DFT results

With B3LYP-D4/C-PCM with 12 explicit outer waters, we obtain for the aqueous [Pd(OH)6]²⁻ ion (octahedral, singlet) a mean Pd–O(hydroxo) distance of 2.011 Å, an average number of HBs donated to the outer solvating waters of 5.7 and an average number of solute–outer water hydrogen bonds with the solute as acceptor of 11.3.